First-principles data

According to DFT (r2SCAN), La2MgGe2 (P4/mbm, no. 127) has a 4p-projected electron count per Ge site in the occupied bands of 3.1 and a centroid of the occupied Ge 4p PDOS (EF = 0) of -2.09 eV. At the hybrid DFT (HSE06) level, Zn(IO3)2·2H2O (P-1, no. 2) shows a calculated direct gap Eg^dir of 5.13 eV, a calculated band gap with SOC of 4.73 eV and a calculated spin-orbit-corrected direct band-gap energy of 5.09 eV. According to DFT (r2SCAN), Pd8GeAs2 (C2/m, no. 12) has a K0 of 158 GPa. At the r2SCAN+rVV10 level, RbTlTeSe4 (Cm, no. 8) shows an energy above the ground-state hull of 3 meV per atom, a cohesive energy per atom of 2.84 eV/atom, a density of 5.71 g/cm^3 and a formation energy E_f calculated with spin–orbit coupling (SOC) of -0.465 eV/atom. At the DFT (r2SCAN) level, Ni2IrZn3 (P-3m1) shows a mean atomic volume of 12.3 Å³ per atom. According to DFT (r2SCAN), TaVRuGa (F-43m, no. 216) has a 5d-projected electron count per Ta site in the occupied bands of 3.9, a centroid of the occupied Ta 5d PDOS (EF = 0) of -3.04 eV, a 3d-projected electron count per V site in the occupied bands of 3.9, a centroid of the occupied V 3d PDOS (EF = 0) of -2.08 eV, a 4d-projected electron count per Ru site in the occupied bands of 7.3 and a centroid of the occupied Ru 4d PDOS (EF = 0) of -3.07 eV. At the DFT (r2SCAN) level, KH3PO3F (P2_1/c, no. 14) shows a F-site Vzz of 15.1 ×10²¹ V/m² and an EFG asymmetry parameter η at the F site of 0.02. According to DFT (r2SCAN), YGa2BO6 (C2/c, no. 15) has an average Bader charge of Y of 2.31 e, an average Bader charge of Ga of 1.95 e, an average Bader charge of B of 2.44 e and an average Bader charge of O of -1.44 e. At the DFT (r2SCAN) level, TiAgAl (Cmcm, no. 63) shows an interband part of Im ε(ω) at a photon energy of 3 eV of 14 and an interband part of Im ε(ω) at a photon energy of 5 eV of 9.7. At the hybrid DFT (HSE06) level, CsSrRuCl6 (P312, no. 149) shows a maximum absolute local magnetic moment on Ru (atomic-sphere integration) of 0.77 μ_B. According to r2SCAN+rVV10, RbLi2Au2Sb2 (R-3m) has an unscreened plasma energy of the conduction electrons of 3.78 eV, a minimum unscreened plasma energy over polarizations of 0.24 eV, a ħω of the lowest plasmon of 11.00 eV, a localised surface plasmon Q factor (−ε1/ε2) for 633 nm light of 0.01, a solar energy absorption of an opaque layer of 57 % and a visible transmittance T_vis at a film thickness of 10 nm of 53 %. According to DFT (r2SCAN), La6PdAl2 (P-62m) has a K0 of 34 GPa.